DFT results

1. NbF5 (niobium(V) fluoride) [No. 85], external pressure of 4.5 GPa: HSE06+D3 computed band gap 7.05 eV